Calculated properties

Task: estimate the r2SCAN+D3 result for zirconium triiodide (P63/mcm, #193).
Answer: density 5.12 g/cm³, energy above competing phases 6 meV/atom and states at Fermi level 0.34 per eV per atom
Experimentally, it has a density of 5.18 g/cm³ (hexagonal).

Q: What does r2SCAN+U give for Cr2GeO5 (C2/c, #15)?
A: The density is 5.41 g/cm³ and the energy above competing phases is 48 meV/atom.

Q: What does DFT-PBE give for Mo6BaSe2S6 (R-3, #148)?
A: The density is 5.71 g/cm³, the energy above competing phases is 38 meV/atom, the cohesive energy is 5.07 eV/atom and the states at Fermi level is 0.82 per eV per atom.

Task: estimate the r2SCAN+rVV10 result for RbYS2 (R-3m).
Answer: density 3.67 g/cm³, energy above competing phases -205 meV/atom and cohesive energy 5.01 eV/atom

Q: What does DFT-r2SCAN give for ZnCdCa (P63/mmc, #194)?
A: The density is 5.10 g/cm³, the cohesive energy is 1.85 eV/atom and the states at Fermi level is 0.56 per eV per atom.

Task: estimate the DFT-PBE result for NbCsB2O6 (Pmn21, #31).
Answer: density 3.71 g/cm³, energy above competing phases -18 meV/atom and cohesive energy 6.42 eV/atom

Task: estimate the DFT-r2SCAN result for NH4Cl (P-43m).
Answer: density 1.58 g/cm³ and cohesive energy 3.24 eV/atom
As measured, NH4Cl (solid, Pm-3m) has a density of 1.54 g/cm³ (288 to 298 K) and a cohesive energy of 1779.4 kJ/mol (enthalpy of atomisation at 298 K).

Task: estimate the DFT-r2SCAN result for pyrochlore yttrium ruthenate.
Answer: density 6.25 g/cm³, energy above competing phases -19 meV/atom and cohesive energy 6.16 eV/atom

Q: What does DFT-r2SCAN give for BaGd2O4 (Fd-3m)?
A: The density is 6.67 g/cm³, the energy above competing phases is 28 meV/atom and the cohesive energy is 6.51 eV/atom.

Task: estimate the DFT-r2SCAN result for palladium(II) fluoride (Pbcn, #60).
Answer: density 5.81 g/cm³, energy above competing phases 11 meV/atom and cohesive energy 3.36 eV/atom
Measurements on PdF2 (phase not stated) find a density of 5.76 g/cm³ and a cohesive energy of 3.46 eV per atom (heats of formation).

Q: What does DFT-r2SCAN give for Ta5Sb4 (I4/m, #87)?
A: The density is 12.19 g/cm³, the energy above competing phases is -36 meV/atom, the cohesive energy is 5.76 eV/atom and the states at Fermi level is 0.39 per eV per atom.

Task: estimate the DFT-r2SCAN result for CrBaO2 (Cmcm, #63).
Answer: density 5.46 g/cm³ and cohesive energy 5.20 eV/atom

Task: estimate the DFT-r2SCAN result for Li7Si2O10As (P21, #4).
Answer: density 2.83 g/cm³, energy above competing phases 4 meV/atom and cohesive energy 5.05 eV/atom

Task: estimate the r2SCAN+rVV10 result for Sn2NaAs2 (R-3m, #166).
Answer: density 5.35 g/cm³, energy above competing phases -24 meV/atom, cohesive energy 3.16 eV/atom and states at Fermi level 0.305 per eV per atom

Q: What does r2SCAN+rVV10 give for SnMgNa2S4 (I-4, #82)?
A: The density is 2.65 g/cm³, the energy above competing phases is 57 meV/atom and the cohesive energy is 3.64 eV/atom.

Q: What does DFT-r2SCAN give for uranium rhodium germanium (Pnma, #62)?
A: The density is 12.06 g/cm³, the energy above competing phases is -62 meV/atom, the cohesive energy is 5.67 eV/atom and the states at Fermi level is 0.99 per eV per atom.

Task: estimate the DFT-r2SCAN result for Ti2ZrSi6 (Cmcm, #63).
Answer: density 4.35 g/cm³, energy above competing phases 16 meV/atom, cohesive energy 5.35 eV/atom and states at Fermi level 0.20 per eV per atom

Task: estimate the DFT-r2SCAN result for Fe2SrBaO6 (P63mc, #186).
Answer: density 5.73 g/cm³, energy above competing phases 46 meV/atom and cohesive energy 5.25 eV/atom

Q: What does DFT-PBE give for Ac2Pt2Pb (P4/mbm)?
A: The density is 12.54 g/cm³, the energy above competing phases is -66 meV/atom, the cohesive energy is 5.25 eV/atom and the states at Fermi level is 0.50 per eV per atom.

Task: estimate the DFT-PBE result for NbK3Se4 (Cmc21, #36).
Answer: density 3.21 g/cm³, energy above competing phases 17 meV/atom and cohesive energy 3.63 eV/atom

Task: estimate the DFT-PBE result for FeK2F5 (C2/m, #12).
Answer: density 2.98 g/cm³, energy above competing phases -7 meV/atom and cohesive energy 4.13 eV/atom
Experiment gives FeK2F5 (orthorhombic, Pn2_1a, Pna21) a density of 3.16 g/cm³ (measured density).

Task: estimate the DFT-r2SCAN result for Bi2Ge2Te5 (P3m1).
Answer: density 6.84 g/cm³ and cohesive energy 2.77 eV/atom
When Bi2Ge2Te5 (trigonal, P-3m1) is measured, the density is 7.28 g/cm³ (87 K, calculated from lattice parameters).

Q: What does DFT-r2SCAN give for Hg2As3Cl (C2/c, #15)?
A: The density is 7.22 g/cm³, the energy above competing phases is -28 meV/atom and the cohesive energy is 2.08 eV/atom.

Task: estimate the DFT-r2SCAN result for TaTiLaO6 (P312, #149).
Answer: density 6.32 g/cm³, energy above competing phases 21 meV/atom and cohesive energy 7.19 eV/atom

Q: What does r2SCAN+D4 give for OH2SeCl4 (P1, #1)?
A: The density is 2.36 g/cm³ and the energy above competing phases is 63 meV/atom.

Q: What does DFT-r2SCAN give for alpha-gallium germanium telluride?
A: The density is 5.21 g/cm³, the energy above competing phases is -2 meV/atom and the cohesive energy is 3.29 eV/atom.
Measurements on GaGeTe (R-3m) find a density of 5.3 g/cm³ (rhombohedral, directly measured, below X-ray density).

Task: estimate the r2SCAN+rVV10 result for AgTeO3 (P21/m).
Answer: density 6.95 g/cm³, energy above competing phases -2 meV/atom and cohesive energy 3.70 eV/atom

Task: estimate the DFT-r2SCAN result for MnRb3O3 (C2/m, #12).
Answer: density 4.28 g/cm³ and cohesive energy 3.62 eV/atom

Q: What does DFT-r2SCAN give for PbSbO2I (P4/mmm, #123)?
A: The density is 7.51 g/cm³, the energy above competing phases is 82 meV/atom and the cohesive energy is 3.60 eV/atom.

Q: What does DFT-r2SCAN give for FeCoS2 (I-42d, #122)?
A: The density is 4.07 g/cm³, the energy above competing phases is 17 meV/atom and the cohesive energy is 4.33 eV/atom.

Task: estimate the DFT-r2SCAN result for cubic perovskite VSrO3.
Answer: density 5.47 g/cm³, energy above competing phases -16 meV/atom, cohesive energy 6.04 eV/atom and states at Fermi level 0.27 per eV per atom

Task: estimate the r2SCAN+U result for WVO4 (I41md, #109).
Answer: density 7.57 g/cm³ and energy above competing phases 22 meV/atom